DFT results

an isolated pair of neutral Ta and Tl atoms, lowest electronic state found, spin-unrestricted; scalar-relativistic r2SCAN; expectation value of S² (1 Å apart) 2.45; expectation value of S² (1.1 Å apart) 6.02; expectation value of S² (1.2 Å apart) 6.02; expectation value of S² (1.3 Å apart) 6.01; expectation value of S² (1.4 Å apart) 6.03; expectation value of S² (1.5 Å apart) 6.05
neutral Ne atom interacting with a neutral Br atom in vacuum, lowest electronic state found, spin-unrestricted; scalar-relativistic r2SCAN; expectation value of S² (0.45 Å apart) 0.75; expectation value of S² (0.5 Å apart) 0.75; expectation value of S² (0.6 Å apart) 0.76; expectation value of S² (0.7 Å apart) 0.76; expectation value of S² (0.8 Å apart) 0.75; expectation value of S² (0.9 Å apart) 0.75
neutral P atom interacting with a neutral Ge atom in vacuum, lowest electronic state found, spin-unrestricted; scalar-relativistic r2SCAN; expectation value of S² (0.2 Å apart) 3.76; expectation value of S² (0.25 Å apart) 3.76; expectation value of S² (0.3 Å apart) 3.75; expectation value of S² (0.35 Å apart) 3.75; expectation value of S² (0.4 Å apart) 3.75; expectation value of S² (0.45 Å apart) 0.76
an isolated pair of neutral Cr and Ba atoms, lowest electronic state found, spin-unrestricted; scalar-relativistic r2SCAN; expectation value of S² (0.3 Å apart) 0.00; expectation value of S² (0.35 Å apart) 0.00; expectation value of S² (0.4 Å apart) 3.01; expectation value of S² (0.45 Å apart) 0.00; expectation value of S² (0.5 Å apart) 0.00; expectation value of S² (0.6 Å apart) 0.00
neutral N atom interacting with a neutral Xe atom in vacuum, lowest electronic state found, spin-unrestricted; scalar-relativistic r2SCAN; expectation value of S² (1.8 Å apart) 0.76; expectation value of S² (2 Å apart) 0.76; expectation value of S² (2.2 Å apart) 3.76; expectation value of S² (2.4 Å apart) 3.76; expectation value of S² (2.6 Å apart) 3.76; expectation value of S² (2.8 Å apart) 3.76
an isolated pair of neutral Xe and Au atoms, lowest electronic state found, spin-unrestricted; scalar-relativistic r2SCAN; expectation value of S² (0.9 Å apart) 1.23; expectation value of S² (1 Å apart) 0.76; expectation value of S² (1.1 Å apart) 0.75; expectation value of S² (1.2 Å apart) 0.75; expectation value of S² (1.3 Å apart) 0.75; expectation value of S² (1.4 Å apart) 0.75
neutral W atom interacting with a neutral Hg atom in vacuum, lowest electronic state found, spin-unrestricted; scalar-relativistic r2SCAN; expectation value of S² (0.45 Å apart) 0.00; expectation value of S² (0.5 Å apart) 2.01; expectation value of S² (0.6 Å apart) 2.01; expectation value of S² (0.7 Å apart) 2.30; expectation value of S² (0.8 Å apart) 6.01; expectation value of S² (0.9 Å apart) 6.01
neutral Tc atom interacting with a neutral Ta atom in vacuum, lowest electronic state found, spin-unrestricted; scalar-relativistic r2SCAN; expectation value of S² (1.4 Å apart) 0.35; expectation value of S² (1.5 Å apart) 0.17; expectation value of S² (1.6 Å apart) 0.00; expectation value of S² (1.8 Å apart) 0.00; expectation value of S² (2 Å apart) 0.78